[r2SCAN+rVV10] OH on Si(111) terminated by one Cl atom per surface Si atom, intact molecule, surface coverage 0.87 nm^-2 (remark: not checked against measurements): ΔE_ads (negative means binding) = -1.93 eV
[HSE06-D3//r2SCAN+rVV10] Sn(NMe2)4 adsorbed on bare monoclinic HfO2(-111), intact molecule, surface coverage 0.76 nm^-2 (remark: not checked against measurements): ΔE_ads (negative means binding) = -3.51 eV
[RPBE-D3//r2SCAN+rVV10] GeH4 adsorbed on α-cristobalite SiO2(101) with 2.4 –OSi(CH3)3 and 2.4 –OH per nm², intact molecule, surface coverage 0.61 nm^-2 (remark: not checked against measurements; one of several forms of this termination): ΔE_ads (negative means binding) = -0.24 eV
[ωB97M-V//r2SCAN+rVV10] Ta(NtBu)(NMe2)3 adsorbed on hydroxylated α-Al2O3(0001), with 15.3 bridging OH per nm², intact molecule, surface coverage 0.73 nm^-2 (remark: not checked against measurements): ΔE_ads (negative means binding) = -1.23 eV